Calculated properties

Within PBEsol, ZnTe in F-43m (+3.6% shear strain between [110] and [001]) is found to have a calculated smallest valence-to-conduction band gap at the same k-point of 1.129 eV. When unstrained ZnTe (F-43m) is measured, the band gap is 2.26 eV (bulk). SrPb4Se4S in Immm was studied in HSE06, where its calculated smallest valence-to-conduction band gap at the same k-point equals 1.410 eV.